Calculated properties

Task: estimate the rev-vdW-DF2 result for Al(CH₃)₃ adsorbed on Ru(0001) precovered with 3.1 Me-amd per nm² (1.59 nm² cell, Me-amd: N,N'-dimethylacetamidinate) (remark: a pose with a barely broken bond is lower; an adsorbed state may be short-lived; it may split as it lands).
Answer: d(Al–C) in the adsorbate 1.97 Å

Task: estimate the rev-vdW-DF2 result for AlH(CH₃)₂/Al-terminated Al₃Ta(110) with an F precoverage of 17.2 nm⁻² (1.4 nm² cell) (remark: the surface itself rearranges; an adsorbed state may be short-lived; it may split as it lands; the layer has a lower arrangement that the search missed; may include a further rebuilding of the surface; the layer is metastable).
Answer: d(Al–C) in the adsorbate 1.97 Å and d(Al–H) in the adsorbate 1.61 Å